NiIBr [P6_3mc, No. 186] by r²SCAN+rVV10 => net moment 0.00 μB per atom